With optB88-vdW//rev-vdW-DF2, we obtain for SiF<sub>2</sub>N(CH<sub>3</sub>)<sub>2</sub>* → SiFN(CH<sub>3</sub>)<sub>2</sub>* + F* on the Si-terminated CoSi<sub>2</sub>(111) surface (remark: not checked against measurements) a ΔE<sub>rxn</sub> (species adsorbed separately) of 0.80 eV.
Calculations on the etch step (*Si)3SiBr + Br(g) → (*Si)2SiBr2 + *Si• (Br• breaking the Si-Si back bond) on Si(111) covered by 1 ML H (one per top Si atom) (1.15 nm² cell) with HSE06-D3(BJ)//r2SCAN+rVV10 (remark: not checked against measurements; its electronic state is in doubt; without the halogen atom's spin-orbit coupling) yield an E(product) − E(separated reactants) of -0.45 eV.
Calculations on an O atom (of a hydroxyl; neighbours Ga at 1.86 Å (which has 4 O); H at 0.974 Å; 0.97 Å from the defect) at interstitial H (charge -1; as a hydroxyl; nearest metals Ga at 2.2 Å, Ga at 2.3 Å, Ga at 2.6 Å, Zn at 2.7 Å and Ga at 2.8 Å) in amorphous InGaZnO4 (cooled at 270 K/ps) with HSE06 ΔSCF on r2SCAN geometries (remark: a learned potential made the glass; metals trap two of the electrons, and in HSE06 such forms are almost never as stable as charge +1; includes a lasting rearrangement of the glass; without the cell's charged background, about 0.2 eV higher per unit of positive charge) yield an O 1s BE shift vs. mean O BE of the defect-free film of 1.01 eV.
Calculations on the etch step (*O)3SiCl + HF(g) → (*O)2SiClF + *OH (HF breaking the Si-O back bond) on α-cristobalite SiO<sub>2</sub>(101) slab terminated by 4.9 single Si–OH groups per nm² of surface (1.63 nm² cell) with transition-state theory on HSE06-D3(BJ)//r2SCAN+rVV10 with a CCSD(T) cluster correction (remark: r2SCAN+rVV10 missed its lab check on barriers) yield a common logarithm of the rate in s⁻¹ per empty site for crossing the barrier from the gas at 1 Torr and 25 °C of -17.4, a common logarithm of the rate in s⁻¹ per empty site for crossing the barrier from the gas at 1 Torr and 250 °C of -8.9, a common logarithm of the rate in s⁻¹ per empty site for crossing the barrier from the gas at 1 Torr and 600 °C of -4.4, a base-10 logarithm of the first-order rate constant in s⁻¹ for reaction of the adsorbed reactant at 25 °C of -16.5, a base-10 logarithm of the first-order rate constant in s⁻¹ for reaction of the adsorbed reactant at 250 °C of -4.1 and a base-10 logarithm of the first-order rate constant in s⁻¹ for reaction of the adsorbed reactant at 600 °C of 2.4.
Calculations on Ge (germanium) (Fd-3m, No. 227) (in tension along [111], other stresses relaxed) with r2SCAN yield a shortest Ge–Ge bond length at peak stress among bonds present in the unstrained crystal of 2.5 Å and a largest separation of initially neighboring germanium atoms at the highest stress reached of 2.85 Å.
With r2SCAN with HSE06 band edges, we obtain for Au on the Si site in 3C-silicon carbide (F-43m, No. 216) (in the growth that favours it most, with chemical potentials relative to the elements of 0 eV for Au and -0.59 eV for Si) (remark: an unsure finite-size correction; not checked against measurements) a formation energy at the VBM for charge state -3 of 12.96 eV.
Calculations on thermal ALD of TiSi2 on Si-terminated C49-TiSi2(021) (axes a < c < b) from TiBr4, then SiH4 (doses: 10 Pa for 2 s then 100 Pa for 10 s, with 5 s purges) with a mean-field microkinetic model on RPBE//rev-vdW-DF2 (worse than guessing on published processes) (remark: this model missed its lab check; some by-products' volatility is assumed; no growth of TiSi2; that may be false, as this functional puts deposition too far uphill) yield a net Si loading per cycle at T = 100 °C of 0.00 atoms/nm², a net Ti loading per cycle at T = 100 °C of 0.00 atoms/nm², a net Si loading per cycle at T = 200 °C of 0.00 atoms/nm² and a net Ti loading per cycle at T = 200 °C of 0.00 atoms/nm².
With r2SCAN, we obtain for an O atom (bonded to 3 Ga; 3.14 Å from the defect) at an O vacancy (charge +2; the missing O was bonded to 1 In and 2 Ga; nearest metals Ga at 2.6 Å, In at 2.7 Å, Ga at 3.1 Å, Ga at 3.3 Å and Zn at 3.4 Å) in amorphous In-Ga-Zn oxide (In:Ga:Zn = 1:4:1) (remark: not checked against measurements; a learned potential made the glass; includes a lasting rearrangement of the glass; without the cell's charged background, about 0.2 eV higher per unit of positive charge; with the core hole its sign may differ) an initial-state ΔBE(O 1s) vs. the O mean in the defect-free film of 1.05 eV and an initial-state ΔBE(O 1s) vs. the same atom without the defect of 0.11 eV.
With ωB97M-V//ωB97X-D3(BJ), we obtain for gaseous MnH(CO)5 (name: pentacarbonylhydridomanganese) a change in cation energy upon geometry optimization from the neutral structure of -0.47 eV.
Calculations on adsorbed CH<sub>3</sub>C(CH<sub>3</sub>)NH on Mo(110) with r2SCAN+rVV10//rev-vdW-DF2 (remark: the same calculation in rev-vdW-DF2 missed its lab check on binding energies) yield a harmonic free energy of adsorption at 10 Pa and 200 °C of -0.93 eV, a harmonic free energy of adsorption at 10 Pa and 300 °C of -0.65 eV and a harmonic free energy of adsorption at 10 Pa and 400 °C of -0.37 eV.
With HISS, we obtain for interstitial O in amorphous In-Zn oxide (In:Zn = 1:3) (at a site where it rests at charge 0 as a peroxide ion, with O bonded to Zn at 1.98 Å, Zn at 2.04 Å, Zn at 2.42 Å, and O bonded to Zn at 1.98 Å, Zn at 2.04 Å, Fermi level at the conduction band minimum, against ½O2) (remark: a learned potential made the glass; not checked against measurements, and a related check on crystals missed; a single hole may be bound too weakly; one site in one model) an E<sub>form</sub>, charge state -1 of 0.82 eV.
With r2SCAN, we obtain for B1-phase AlN with Mg occupying 16.7% and V occupying 8.33% of cation sites (stress-free, one quasi-random Al36Mg8V4N48 cell) (remark: not checked against measurements) an a-axis lattice parameter of 4.098 Å.
Calculations on an In atom (bonded to 5 O at 2.06 to 2.23 Å) in amorphous indium zinc oxide with an atomic In:Zn ratio of 1:2 (defect-free, quenched sample 2) with HSE06 on r2SCAN geometries (remark: such values missed their lab check, which had only other elements; a learned potential made the glass) yield an indium-115 quadrupolar coupling C_Q of -119 MHz.
Calculations on the gas-phase reaction Al(N(CH3)2)2(Me-amd) → Al(CH3NC(CH2)NCH3)(N(CH3)2) + HN(CH3)2 (Me-amd: N,N'-dimethylacetamidinate) with PBE0-D3(BJ) (remark: the same calculation in ωB97M-V missed its lab check on main-group barriers; the saddle lies below the separated products) yield an activation enthalpy at 298 K (one step) of 160.3 kJ/mol and an activation entropy of an individual reaction step at 298 K and 1 bar of -48 J/(mol K).
Calculations on wurtzite AlN doped with 16.7% Gd on the cation sites ((0001) film at 0% biaxial strain, one quasi-random Al40Gd8N48 cell) with r2SCAN (remark: not checked against measurements) yield an ε<sub>⊥</sub>(0) relative to c at fixed strain of 9.43 and a static dielectric constant parallel to c at constant strain, ε<sub>∥</sub>^S of 11.47.
Calculations on gaseous Fe(CO)4(NCMe)⁺ (cation of: (acetonitrile)tetracarbonyliron) with ωB97M-V//ωB97X-D3(BJ) yield a multiplicity of the electronic ground state of 2.
With r2SCAN+rVV10, we obtain for SrTiO<sub>3</sub> perovskite ((111) film at +0.5% biaxial strain, space group Cc) (remark: not checked against measurements; its symmetry isn't settled) an O weight at the valence band maximum (VBM) of 0.98, a normalised weight w_Ti at the conduction band edge of 0.92 and a normalised weight w_O at the conduction band edge of 0.05.
With LAK on r2SCAN geometries, we obtain for an O atom (bonded to 3 Ga; 2.63 Å from the defect) at interstitial H (charge -1; as H on metal; nearest metals Ga at 1.5 Å, Ga at 1.8 Å, Ga at 3.0 Å, Ga at 3.1 Å and Ga at 3.2 Å) in amorphous Ga-Zn oxide (Ga:Zn = 5:1) (remark: such values missed their lab check; a learned potential made the glass; usually not the lowest form at this charge) a ¹⁷O quadrupole coupling C_Q (eQV_zz/h) of 4.56 MHz.
With HSE06, we obtain for NH<sub>2</sub> substituting for S in freestanding monolayer 2H-MoS<sub>2</sub> (remark: a charge is only barely stable; such values missed their lab check) a (-/0) acceptor level above the valence band of 2.21 eV, a (-/0) acceptor level below the conduction band of 0.01 eV and an absolute (0/-1) transition level (vacuum level = 0) of -4.16 eV.
Calculations on Si-Br cleavage in Si(SiH<sub>3</sub>)<sub>3</sub>-Br by F⁻ (halogen-etched Si cluster model, aqueous) (3 further explicit waters, etchant at 1 mol/L, associative path) with PBE0-D3(BJ)/SMD//B3LYP-D4 (remark: this method missed its lab check; rough, as its top isn't a saddle) yield an activation free energy at 25 °C (largest rise from the reactants or any earlier minimum) of 54.2 kJ/mol and a per-bond log10 TST rate (rate in s⁻¹) for 1 M etchant at T = 25 °C of 3.3.
With ωB97M-V//ωB97X-D3(BJ), we obtain for the gas-phase ion-pair formation e⁻ + GaCl3(NMe3) → GaCl2(NMe3)⁺ + Cl⁻ + e⁻ (remark: not checked against measurements) a 0 K thermochemical threshold energy of 7.28 eV.
Calculations on the reaction Ru(CH2CHCH2)2(cod)(g) + 5/3 chd(g) → Ru(s) + 5/3 cyclo[CH2CH2CH2CH2CHCH](g) + 14/3 CH2CCH2(g) (chd: 1,3-cyclohexadiene, cod: 1,5-cyclooctadiene) with CCSD(T) with measured sublimation enthalpies yield a 298 K reaction enthalpy of 5.12 eV.
With LDA, we obtain for HfO<sub>2</sub> in the polar orthorhombic Pca2_1 phase (clamped to the polar phase's (101) plane at 0% biaxial strain, in its own lowest orientation) (remark: not checked against measurements) an energy difference from the polar Pca2_1 film, E − E<sub>film</sub>(Pca2_1) of 0.0 meV per formula unit.
Calculations on AlN (wurtzite), Mg content 8.33% and Ti content 8.33% of cation sites ((0001) film at -1% biaxial strain, one quasi-random Al40Mg4Ti4N48 cell) with PBEsol (remark: the same calculation in r2SCAN+rVV10 missed its lab check) yield an electromechanical coupling coefficient k_t² of 8.2 %.